{"formula": "monoclinic potassium lutetium tungstate", "xc": "HSE06+D3", "calculated band gap [eV]": 5.15}
{"formula": "Cs2Hg3I8", "sg": "Cm", "case": "on the r2SCAN+rVV10 structure", "xc": "LC-ωPBE", "calculated band gap [eV]": 7.30}
{"formula": "Cs2PdSe8", "sg": "I4_1/acd, tetragonal", "xc": "SCAN", "calculated band gap [eV]": 1.44}
{"formula": "cubic perovskite CsCaCl3", "sg": "Pm-3m", "case": "on the r2SCAN+rVV10 structure", "xc": "DD-r2SCANH with spin-orbit coupling", "calculated band gap [eV]": 8.82}